Calculated properties

We ran EAM (force field) on Mo₂CoPt₅ in No. 38 and found that its volume is 15 Å³/atom.